Calculated properties

At the DFT-PBEsol level, Cs2SrZn2Se2S2 (space group C2/m) shows a hole mass (harmonic mean over directions) of 0.662 m_e, a shear modulus (Hill average) of 16.16 GPa, a Young's modulus (Hill average) of 40.58 GPa, a highest zone-centre vibration of the computed cell of 311.8 cm⁻¹, an energy of mixing from Cs2SrZn2Se4 and Cs2SrZn2S4 in the C2/m structure of -6.941 meV/atom and a Poisson's ratio (Hill average) of 0.256.